When t-phase (P42/nmc) Hf₀.₇₅Zr₀.₂₅O₂ with an uncompensated O-vacancy concentration of 6.25% of O sites (0 GPa, Hf₂₄Zr₈O₆₀ quasirandom supercell, single configuration) is calculated with r2SCAN+rVV10 (remark: the cell is held, and may deform if free), the mean Born effective charge on Hf atoms is 5.32 e, the mean Born effective charge on Zr atoms is 4.50 e and the mean Born effective charge on O atoms is -2.73 e. When polar orthorhombic (Pca21) HfO2 with uncompensated vacancies on 3.12% of the O sites ((111) film at 0% biaxial strain, Hf32O62 cell) is calculated with r2SCAN+rVV10, the mean Born effective charge on Hf atoms is 5.13 e and the mean Born effective charge on O atoms is -2.65 e. We ran r2SCAN+rVV10 on tetragonal (P42/nmc) Hf0.5Zr0.5O2 (clamped to the polar phase's (111) plane at -1% biaxial strain, in its own lowest orientation, one quasi-random Hf16Zr16O64 cell) and found that its mean Born effective charge on Hf atoms is 5.32 e, its mean Born effective charge on Zr atoms is 5.41 e and its mean Born effective charge on O atoms is -2.68 e. When the P21/c phase of HfO₂ (-1% biaxial strain relative to the polar phase's (001) plane, lowest-energy orientation for this phase) is calculated with r2SCAN+rVV10, the mean Born effective charge on Hf atoms is 5.14 e and the mean Born effective charge on O atoms is -2.57 e. When polar orthorhombic (Pca21) HfO2 with N on 1.56% of the anion sites and F on 1.56% of the anion sites (Hf₃₂O₆₂NF supercell, cell shape and volume relaxed to zero stress) is calculated with r2SCAN+rVV10, the mean Born effective charge on Hf atoms is 5.18 e, the mean Born effective charge on O atoms is -2.60 e, the mean Born effective charge on N atoms is -3.13 e and the mean Born effective charge on F atoms is -1.61 e. We ran r2SCAN+rVV10 on wurtzite Al₀.₆₇Sc₀.₃₃N alloyed with Ca and Hf at 2.08% and 2.08% of the cation sites, respectively (0 GPa, Al₃₀Sc₁₆HfCaN₄₈ quasirandom supercell, single configuration) and found that its mean Born effective charge of Hf, ⊥ c is 3.64 e, its Z*33(Hf), mean, with axis 3 along c is 4.46 e, its mean Born effective charge of N, ⊥ c is -2.77 e and its Z*33(N), mean, with axis 3 along c is -2.95 e. We ran r2SCAN+rVV10 on tetragonal (P42/nmc) Hf0.5Zr0.5O2 with uncompensated vacancies on 1.56% of the O sites (clamped to the polar phase's (111) plane at -2% biaxial strain, in its own lowest orientation, one quasi-random Hf16Zr16O63 cell) (remark: the tetragonal cell is distorted, and is tetragonal only on average) and found that its mean Born effective charge on Hf atoms is 5.19 e, its mean Born effective charge on Zr atoms is 5.13 e and its mean Born effective charge on O atoms is -2.62 e. We ran r2SCAN+rVV10 on t-phase (P42/nmc) HfO₂ with an uncompensated O-vacancy concentration of 1.56% of O sites (Hf₃₂O₆₃ cell, energetically most favorable orientation of this phase when held to the polar phase's (111) plane at +2% equibiaxial strain) (remark: the tetragonal cell is distorted, and is tetragonal only on average) and found that its mean Born effective charge on Hf atoms is 5.15 e and its mean Born effective charge on O atoms is -2.62 e. We ran r2SCAN+rVV10 on Hf₀.₅Zr₀.₅O₂ in the polar orthorhombic phase (space group Pca2_1, No. 29) with uncompensated V_O on 3.12% of O sites ((111) film, +2% epitaxial strain, one Hf₁₆Zr₁₆O₆₂ SQS supercell) and found that its mean Born effective charge on Hf atoms is 5.29 e, its mean Born effective charge on Zr atoms is 5.12 e and its mean Born effective charge on O atoms is -2.69 e. When monoclinic (P21/c) Hf0.5Zr0.5O2 with S on 6.25% of the anion sites (0 GPa, Hf₁₆Zr₁₆O₆₀S₄ quasirandom supercell, single configuration) is calculated with r2SCAN+rVV10, the mean Born effective charge on Hf atoms is 5.26 e, the mean Born effective charge on Zr atoms is 5.25 e, the mean Born effective charge on O atoms is -2.67 e and the mean Born effective charge on S atoms is -2.01 e. We ran r2SCAN+rVV10 on Hf₀.₅Zr₀.₅O₂ in the polar orthorhombic phase (space group Pca2_1, No. 29) with uncompensated V_O on 1.56% of O sites (0 GPa, Hf₁₆Zr₁₆O₆₃ quasirandom supercell, single configuration) and found that its mean Born effective charge on Hf atoms is 5.29 e, its mean Born effective charge on Zr atoms is 5.21 e and its mean Born effective charge on O atoms is -2.67 e. We ran r2SCAN+rVV10 on polar orthorhombic (Pca21) Hf₀.₇₅Zr₀.₂₅O₂ (0 GPa, Hf₂₄Zr₈O₆₄ quasirandom supercell, single configuration) and found that its mean Born effective charge on Hf atoms is 5.23 e, its mean Born effective charge on Zr atoms is 5.31 e and its mean Born effective charge on O atoms is -2.62 e.